DFT (r2SCAN) gives non-crystalline Co47Fe33B20 (remark: a learned potential made the glass) a density of 7.926 g/cm³, a mean coordination of 12.3, a mean bond length of 2.432 Å and a formation energy of 0.00474 eV/atom. DFT (r2SCAN) gives (In2O3)0.258(ZnO)0.503(HfO2)0.239 glass (remark: a learned potential made the glass) a static dielectric constant of 16.6.